First-principles data

[r2SCAN meta-GGA] B_(Ge,Si) at the Ti5Si3(0001)/Si0.5Ge0.5(111) interface, impurity sheet density 1.88×10¹⁴ cm⁻² (remark: another sort of site lies lower; the contact is strongly strained; an idealized interface; this method failed its lab check): energy for Si-site substitution in the second Ti5Si3 atomic layer with respect to the main interfacial site = 0.00 eV, E_rel of an interstitial in the Ti5Si3 interior vs. the main interface site = -1.02 eV, energy change on moving the impurity from the main interface site to the Si site in the bulk of Ti5Si3 = 2.19 eV